First-principles data

- clean Si(111)-2×2 with adatoms, band of the antisymmetric Ge-H stretch of GeH3 bonded to Si (2 modes per cell) at the reacting site after the step GeH4(g) → GeH3* + H* (at an adatom and the nearest rest atom (bare Si and bare Si)), slab model with a cell area of 1.5 nm²: r2SCAN+rVV10 (remark: not checked against measurements; this method's intensities are noisy on Si and Ge, and weak ones by twofold or more; the product may have lower forms) infrared intensity per cell for polarization perpendicular to the surface 1.0 km/mol
- (101) surface of α-cristobalite SiO2 with 4.9 Q³ silanols/nm², band of the bend of OH bonded to Hf and Si (one mode per cell) at the reacting site after the step O-HfCl3* + H2S → O-HfCl2(SH)* + HCl (earlier: HfCl4 binds at O-H and loses Cl as HCl), slab model with a cell area of 1.6 nm²: rev-vdW-DF2 (remark: not checked against measurements; the product may have lower forms) infrared intensity per cell for polarization perpendicular to the surface 110 km/mol
- hydroxylated α-Al2O3(0001) (15.3 bridging OH/nm²), band of the O-H stretch of weakly hydrogen-bonded OH bonded to two Al (3 modes per cell) at the reacting site before the step O-H* + O-HfCl3* → (O)2HfCl2* + HCl (earlier: HfCl4 binds at O-H and loses Cl as HCl), slab model with a cell area of 1.4 nm²: r2SCAN+rVV10 (remark: not checked against measurements) infrared intensity per cell for polarization perpendicular to the surface 240 km/mol
- bare AlN(10-10), band of the symmetric Si-C stretch of CH3 bonded to Si (mixed with the skeletal bend at Al bonded to four N; one mode per cell) at the reacting site after the step SiMe3(NMe2) → SiMe3* + NMe2*, slab model with a cell area of 0.9 nm²: PBEsol (remark: not checked against measurements; the product may have lower forms; rough, from few k-points) in-plane infrared intensity Ix + Iy per cell 130 km/mol